- Ga6N5P (space group P3m1), O substituting for N (site 3 of 5), 20% O: r2SCAN a-axis lattice constant 3.330 Å, unit cell dimension c 16.35 Å, mean dopant–neighbour distance over the 4 closest atoms 2.042 Å, lattice volume change on a per-atom basis 3.094 %
- ZrMoO5 (space group Pm): PBEsol a-axis lattice constant 3.926 Å, unit cell dimension b 3.759 Å, unit cell dimension c 6.477 Å, D_calc 4.683 g/cm³, average nearest-neighbor distance 1.878 Å, avg. distance from Mo to its 6 NNs 1.920 Å